First-principles data

formula & space group & case & functional & remark & result \\
\hline
ruthenium metal & P6$_3$/mmc & Cl–Cl complex, with each Cl sitting off-centre in its own Ru vacancy,, 96-site supercell, Cl pair at 2.75 Å on lattice sites 2.65 Å apart, no neighbours of the host in common, 4 Ru neighbours per Cl & DFT (r2SCAN) & - & displacement of Cl off the lattice site (the higher of its 2 distinct values) 0.69 Å \\
a-In-Zn-O (cation ratio In:Zn = 1:2) & - & O atom (neighbours Zn at 2.07 Å (which has 3 O), Zn at 2.07 Å (4 O), Zn at 2.11 Å (5 O), Zn at 2.13 Å (5 O), Zn at 2.32 Å (5 O); 2.67 Å from the defect) at an O vacancy (charge 0; the missing O was bonded to 4 Zn; nearest metals Zn at 1.4 Å, Zn at 1.6 Å, Zn at 1.7 Å, Zn at 2.3 Å and Zn at 3.1 Å) & HSE06 ΔSCF on r2SCAN geometries & not checked against measurements; a learned potential made the glass & core-level O 1s binding-energy shift (relative to its element's mean in the defect-free film) -0.23 eV \\
α-In$_2$Se$_3$-type AlGaSe$_2$Te monolayer, atomic planes Se/Al/Te/Ga/Se from bottom to top & - & polar form = the one with the fourfold metal at the bottom, this one polar too but AbBaC-stacked, with the cell kept at the polar form's & DFT (PBEsol) & not checked against measurements; rough, as the gap is nearly or fully closed; the gap closes away from the polar form, so it's sensitive to the k-mesh; the polar form is unstable & energy relative to the polar form -29.16 meV per 5-atom cell \\
Y-doped layered hexagonal AlN (8.33% of cation sites, layers held flat) & - & film constrained in plane to the (0001) net of the wurtzite phase, equibiaxial strain -3%, alloy modeled by one Al$_{44}$Y$_4$N$_{48}$ SQS & HSE06 on r2SCAN+rVV10 geometries & this method missed its lab check & computed band gap (counting any defect levels) 3.41 eV \\
nickel disilicide & Fm$\bar{3}$m & Hf diffusion via vacancies, substitutional on the Ni site, paired with V_Ni & DFT (r2SCAN) & not checked against measurements; activation energies built on it missed their lab check & migration barrier (in all three dimensions) 3.41 eV; top of the highest hop in which the guest moves (above the lowest guest-vacancy pair) 3.41 eV \\
one boron atom introduced into the amorphous Ti$_{37}$Al$_{27}$C$_{36}$ structure & - & in one cell, at the most stable site, with nearby atoms C 1.63, Ti 2.32, Ti 2.35, Ti 2.36, Ti 2.38, Ti 2.43, Ti 2.48 Å away & DFT (r2SCAN) & a most stable site has a host atom moved to another place, and a lower one may have been missed; a learned potential made the glass & Bader charge of B -0.89 e; rough partial volume of B 5.4 Å³; largest displacement of a host atom (one of C) 3.28 Å \\
ditantalum nitride & P$\bar{3}$1m & solute In atoms, Δμ$_i$ ≤ 0 and vacancy E$_f$ ≥ 0 as the only bounds on the rich limits, no limits from other compounds & DFT (r2SCAN) & this method missed its lab check & equilibrium activation energy of diffusion by Ta vacancies, from its most stable site (Ta-rich) 6.08 eV; equilibrium activation energy of diffusion by Ta vacancies, from its most stable site (N-rich) 4.54 eV \\
amorphous In-Ga-Zn oxide (In:Ga:Zn = 2:1:3) & - & O atom (bonded to 2 In and 1 Zn; 3.01 Å from the defect) at interstitial H (charge -1; as H on metal; nearest metals Zn at 1.6 Å, In at 1.9 Å, In at 3.1 Å, In at 3.3 Å and Zn at 3.5 Å) & LAK on r2SCAN geometries & such values missed their lab check; a learned potential made the glass; usually not the lowest form at this charge & quadrupole coupling C_Q of ¹⁷O 4.40 MHz \\
Mn replacing Si at the (101) twin boundary of C54-type TiSi$_2$ & - & solute loading 1.24 atoms nm⁻², a the shortest axis, c the longest & DFT (r2SCAN) & not checked against measurements & segregation energy from the same sort of site in bulk TiSi2 (negative if bound) (most stable site) -0.79 eV \\
α-aluminum oxide & R$\bar{3}$c & Os$_{\mathrm{Al}}$ center, charge +1, spin 1, about C1 symmetry, nucleus: O with 3 Al at 1.85 to 2.00 Å and 1 Os at 1.98 Å, 1.98 Å from the atom with the most spin & PBEsol on HSE06 geometries & not fully relaxed & isotropic ¹⁷O hyperfine coupling a -1.36 MHz; axial ¹⁷O hyperfine coupling b (A∥ = a + 2b) -6.31 MHz; quadrupole coupling eQVzz/h of ¹⁷O -3.44 MHz; net spin on the atom (in its Voronoi cell) 0.090 electrons \\
Co monomer on Mo(110) with a quarter of the first-layer atoms replaced by Ru & - & - & transition-state theory on r2SCAN+rVV10 & not checked against measurements; functionals disagree on its spin; the added element's arrangement is assumed & rate per path of hopping in the easiest direction (25 °C) 500 s⁻¹; rate per path of hopping in the easiest direction (100 °C) 47000 s⁻¹; rate per path of hopping in the easiest direction (250 °C) 8.5e+06 s⁻¹; rate per path of hopping in the easiest direction (400 °C) 1.5e+08 s⁻¹ \\
amorphous InGaZnO$_4$ with 6.9 OH/nm² & - & band of the O-H stretch of OH bonded to two Zn (one mode per cell) at the reacting site after the step O-H* + O-SiH2(NHtBu)* → (O)2SiH2* + tBuNH2 (earlier: SiH2(NHtBu)2 binds at O-H and loses NHtBu as tBuNH2), 1.2 nm² surface cell & rev-vdW-DF2 & such values missed their lab check in r2SCAN+rVV10; one small patch, and a learned potential made the glass; the product may have lower forms & harmonic wavenumber 3638 cm-1 \\
H/Ge(100)-(2×1) with H-Ge-Ge-H dimers & - & etch step (*Ge)Ge(OH)3 + H2O(g) → *GeH + Ge(OH)4(g) (H2O breaking the last Ge-Ge back bond; once the site has reacted with 2 H2O), cell area 1.28 nm² & r2SCAN+rVV10 & may include the relief of strain in an etched pit & length of the new Ge-H bond in the product 1.54 Å \\
single Co adatom on a single pseudomorphic layer of Rh on Cu(111) & - & - & transition-state theory on RPBE with PBEsol's prefactor & not checked against measurements; the added element's arrangement is assumed & rate per path of hopping in the easiest direction (25 °C) 1.8e+09 s⁻¹; rate per path of hopping in the easiest direction (100 °C) 8.4e+09 s⁻¹; rate per path of hopping in the easiest direction (250 °C) 4.8e+10 s⁻¹; rate per path of hopping in the easiest direction (400 °C) 1.3e+11 s⁻¹ \\
pristine Cu$_2$O(111) & - & O atom (bonded to H and C; donating an H bond to O) of intact adsorbed acetic acid, surface coverage 0.81 nm⁻² & r2SCAN ΔSCF on r2SCAN+rVV10 geometries & its lab check passed, but had no case like this; another termination may be more stable; the surface is metastable, as it has a lower form; includes a rearrangement of the slab; less sure, as electrons probably drifted into a level that the hole pulls down & core-level O 1s binding energy (from the vacuum level of the adsorbate-free surface, calibrated to one measured line) 538.57 eV; core-level O 1s binding-energy shift (relative to the substrate's own line) 2.84 eV; final-state (screening) part of the O 1s shift (relative to the substrate's own line) 2.08 eV \\
hydroxylated (0001) slab of wurtzite ZnO (bridging OH: 5.6 nm⁻²) & - & surface Zn atom (bonded to 3 O, and to O of the adsorbate; 1.4 Å below the adsorbate-free surface's top heavy atom) beside the adsorbed product of the step O-InEt2* + H2O → O-InEt(OH)* + C2H6 (earlier: InEt3 binds at O-H and loses Et as C2H6), surface coverage 0.92 nm⁻² & r2SCAN ΔSCF on r2SCAN+rVV10 geometries & its lab check passed, but had no case like this; the slab has an unscreened polarization field; the slab's own field lowers the top's lines by roughly 0.2 eV against the substrate's; the product may have lower forms & core-level Zn 2p3/2 binding-energy shift (relative to the substrate's own line) -0.08 eV; initial-state part of the Zn 2p3/2 shift (relative to the substrate's own line) -0.23 eV \\